DFT results

Formula	Symmetry	System	Method	Remark	Distance from the Ag atom to its nearest neighbour, As (charge -2) [Å]	Displacement of the Ag atom from the lattice site (charge -2) [Å]
CuAu-ordered GaAlAs2	P-4m2	Ag on Al's site, an ordered alloy	DD-RSH-CAM	this charge state isn't settled	2.53	0.02